Simulation summary

Zn<sub>2</sub>Hg<sub>3</sub>Se<sub>2</sub>Te<sub>3</sub> (Cm)
functional: DFT-HSE06
remark: doubtful: it includes the strain energy of another functional's geometry
ΔE<sub>mix</sub> vs. Imm2 Zn<sub>5</sub>Se<sub>2</sub>Te<sub>3</sub> and Imm2 Hg<sub>5</sub>Se<sub>2</sub>Te<sub>3</sub>: 5.604 meV per atom